DFT results

Within DFT-PBEsol, a thin (110)-oriented layer of AuCu (thickness of about 10 Å, with substitution of the outermost Au by Ni) is found to have a workfunction of 4.8 eV.